DFT results

Crystal, Symmetry, Case, Method, Remark, Surface energy [J/m2]
orthorhombic B1 Pd2(101), Pnnm, -, DFT-PBE, -, 1.5
AlB2-type BaGa₂(10-12), -, -, DFT-PBE, -, 0.7
cubic Pb₂MgWO₆(311), -, -, DFT-r2SCAN, perhaps lowered by a distortion, 0.8
tetragonal P1 Pd8(411), I4/mmm, -, DFT-r2SCAN, perhaps lowered by a distortion, 1.2
orthorhombic Au1 H2 Pd3(110), Cmmm, -, r2SCAN+rVV10, -, 1.2
SrCd2I6, P-31m, (10-10) surface, r2SCAN+rVV10, -, 0.2
orthorhombic B2 Ru2 Th1(111), Fddd, -, DFT-r2SCAN, -, 1.9
tetragonal Ge1 V1 Zr1(001), I4/mmm, -, DFT-r2SCAN, -, 1.8
hexagonal B2 Ir3 Sr1(10-10), P6/mmm, -, DFT-r2SCAN, -, 2.2
rhombohedral B6 Ba2 Cd1 O12(01-15), R-3, -, r2SCAN+rVV10, -, 0.6
tetragonal Al1 Ca1 Pt1 Si2(100), I4mm, -, DFT-r2SCAN, -, 1.0
hexagonal Mg1 Mo1 N2(10-13), P6₃/mmc, -, DFT-r2SCAN, may be polar, 2.9
CaYTi4Si2, Amm2, (001) surface, DFT-r2SCAN, -, 0.6
Nd4Ti3O12, R-3, (11-20) surface, DFT-r2SCAN, -, 1.3
K2BeO2, P21/c, (010) surface, DFT-r2SCAN, -, 0.3
BaAg, Pnma, (010) surface, DFT-r2SCAN, -, 0.5
Ga1 Sb1(311), -, -, r2SCAN+rVV10, -, 0.8
hexagonal Hf4 O1 S1(0001), P6₃/mmc, another termination, DFT-r2SCAN, -, 1.4
orthorhombic Ge1 Rh1 Sr1(201), Pnma, -, DFT-r2SCAN, -, 0.8
orthorhombic F4 O2 Rb1 Tl3(010), Pmc2₁, -, r2SCAN+rVV10, -, 0.3
tetragonal Cu1 Sb3 Zr2(001), P-4m2, -, r2SCAN+rVV10, -, 0.9
tetragonal As1 Be1 K1(001), P4/nmm, -, r2SCAN+rVV10, -, 0.2
cubic Pt1 Ra2(331), Fm-3m, -, r2SCAN+rVV10, -, 0.5
PtGeAs, Pbca, (001) surface, r2SCAN+rVV10, -, 1.2
β-Mo₂N(105), -, -, DFT-r2SCAN, -, 2.4
cubic Ac1 Pt3 S4(211), Pm-3n, -, r2SCAN+rVV10, -, 0.9
cubic Ga1 Pt1(201), P2₁3, -, DFT-r2SCAN, -, 1.3
tetragonal Cs1 Pd2 Sb2(105), I4/mmm, -, r2SCAN+rVV10, perhaps lowered by a distortion, 0.5
hexagonal Ga1 Ir5(11-20), P6₃/mcm, -, DFT-r2SCAN, -, 2.1
ThSe2, Fm-3m, (110) surface, r2SCAN+rVV10, -, 0.7
monoclinic Co1 Fe1 Pr2 Si6(10-2), Cm, spin-restricted, DFT-r2SCAN, -, 1.4
La2Be3Si, P6/mmm, (11-20) surface, DFT-r2SCAN, -, 1.3